Calculated properties

Calculations on Fe8Al2Si [C2/m] with PBEsol+DMFT yield a largest local d moment surviving at long times in the paramagnet of 1.787 μB and a largest instantaneous d-shell moment m_inst of 2.300 μB. With PBEsol, we obtain for HgAg2GeTeSSe2 [P1] a mean nearest-neighbour (NN) distance of tellurium for a coordination number of 4 of 2.715 angstrom. Calculations on Pt substituting for Ru in RuCo2Al3 [P4/mmm] (1 in 4) with r2SCAN yield a DOS within ~0.4 eV of EF of 0.371 states/eV per atom. Calculations on Pt replacing Ag (Pt_{Ag}) in Ag2Au [I4/mmm] (1 in 18) with AM05 (remark: doubtful) yield a DOS within ~0.4 eV of EF of 0.249 states/eV per atom.